First-principles data

GaAs, point defect Ru_Ga, charge +1 | PBEsol (remark: from a small supercell, whose images affect the defect strongly) | distance from Ru to As (the 4 nearest As) 2.36 Å | stretching force constant between Ru and As (the 4 nearest As) 9.5 eV/Å²